Computed values

HISS gives a regular Si-Si bond with added H and F near the interface of SiO2 on Si(001) (model 2) (1.9 Å deep in Si, measured from interface 1) (remark: one site in one model; not checked against measurements) a passivation reaction energy (negative if exothermic) exchanging atoms with H2 molecules and F2 molecules (Fermi level at mid-gap of Si) of -4.37 eV and a passivation reaction energy (negative if exothermic) from HF (Fermi level at mid-gap of Si) of -1.33 eV.